DFT results

At the DFT (r2SCAN) level, an O atom (bonded to 2 Ga and 1 Zn; 3.88 Å from the defect) at an O vacancy holding one H (charge -1; as H on metal; the missing O was bonded to 2 In and 1 Zn; nearest metals In at 2.0 Å, In at 2.1 Å, Zn at 2.4 Å, Ga at 2.8 Å and Ga at 2.9 Å) in amorphous InGaZnO4 (remark: not checked against measurements; a learned potential made the glass; metals trap two of the electrons, and in HSE06 such forms are almost never as stable as charge +1; without the cell's charged background, about 0.2 eV higher per unit of positive charge; with the core hole its sign may differ) shows an initial-state O 1s binding-energy shift (relative to its element's mean in the defect-free film) of 0.12 eV and an initial-state O 1s binding-energy shift (relative to the same atom without the defect) of 0.02 eV.